DFT (PBEsol) gives a substitutional tungsten impurity at the calcium site (W_Ca) in K2NiF4-type C2S (sublattice concentration 1/10) a substitution energy of 9.38 eV.

BLYP predicts that a substitutional selenium impurity at the bismuth site (Se_Bi) in K4Na2AsBi in P-6m2 (sublattice concentration 1/4) (remark: doubtful: it includes the strain energy of another functional's geometry) has a substitution energy of -1.13 eV.

optPBE-vdW gives La substituting for Ba in Ba2ScRuO6 in Fm-3m (1 in 6) (remark: not the ground state; doubtful: it includes the strain energy of another functional's geometry) a substitution energy of -1.51 eV.

DFT-LDA gives a substitutional sodium impurity at the strontium site (Na_Sr) in SrHg3 in P63/mmc (sublattice concentration 1/6) a substitution energy of 0.83 eV.

HSE06 hybrid DFT predicts that a substitutional copper impurity at the titanium site (Cu_Ti) (site 2 of 2) in γ-trititanium pentoxide (sublattice concentration 1/12) has a substitution energy of 3.54 eV.

DFT (PBEsol) predicts that a substitutional germanium impurity at the gallium site (Ge_Ga) (site 3 of 4) in CaNi4Ga8 in C2/m (sublattice concentration 1/16) has a substitution energy of 0.43 eV.

PET-OMat-S (machine-learned potential) gives a substitutional lead impurity at the titanium site (Pb_Ti) in Ti3Sn in Pm-3m (sublattice concentration 1/24) a substitution energy of 0.93 eV.

optPBE-vdW gives a substitutional antimony impurity at the germanium site (Sb_Ge) in LaAu3Ge in P1 (sublattice concentration 1/7) (remark: doubtful: it includes the strain energy of another functional's geometry) a substitution energy of 0.16 eV.

r2SCAN meta-GGA predicts that a substitutional gallium impurity at the silicon site (Ga_Si) in LaRhSi in P213 (sublattice concentration 1/8) has a substitution energy of 0.84 eV.

r2SCAN+rVV10 predicts that Nb substituting for Mo (12-fold site) in Mo3B2 in P4/mbm (1 in 18) has a substitution energy of -0.31 eV.

r2SCAN+rVV10 gives Pb substituting for Al in LaYAl2 in Fm-3m (1 in 16) (remark: doubtful) a substitution energy of -0.21 eV.

PET-OMat-S (machine-learned potential) gives a substitutional calcium impurity at the platinum site (Ca_Pt) (site 1 of 3) in PtS (platinum monosulfide) in P42/m (sublattice concentration 1/16) a substitution energy of -1.73 eV.